First-principles data

compound  case  theory  remark  uncorrected change in energy on oxygen uptake by the stoichiometric interface, with O₂ at 0 K as reference [eV per O added]
shorted metal-ferroelectric-metal structure of Pca2_1 Hf₀.₅Zr₀.₅O₂(111) with Ru(0001) as top and bottom electrodes  d = 6 cation planes, ordered cation sublattice, hcp Ru strained to be commensurate with the film, one domain, abrupt junctions, P referred to cubic fluorite, added O to outermost cation ratio of 1/4 at the top junction, P↑ (toward the top)  RPBE on r²SCAN+rVV10 geometries  not checked against measurements; includes any change in the interface's reconstruction  -2.70